DFT results

Task: estimate the PBEsol result for hexagonal IrZn2Ge (space group No. 194).
Answer: intrinsic resistivity at 300 K 19.3 μΩ-cm